First-principles data

1. MgY6Ru5 (C2/m), Ag substituting for Ru (site 3 of 3), 1 in 10: r2SCAN+rVV10 density of electronic states g(E) within roughly 0.4 eV on either side of the Fermi level 0.515 states/eV per atom
2. hexagonal In3CuIr2Mg3 (P-62m): r2SCAN+SOC density of electronic states g(E) within roughly 0.4 eV on either side of the Fermi level 0.403 states/eV per atom
3. tetragonal Rh7ScCa2P3 (I-4m2), neutral phosphorus monovacancy (5-fold site), 26 atoms/cell: DFT-r2SCAN density of electronic states g(E) within roughly 0.4 eV on either side of the Fermi level 0.613 states/eV per atom
4. orthorhombic Mn2ClI5 (Amm2): vdW-DF-cx density of electronic states g(E) within roughly 0.4 eV on either side of the Fermi level 0.662 states/eV per atom, spin polarization near EF 77.97 %, max. atomic spin moment ms 3.950 μ_B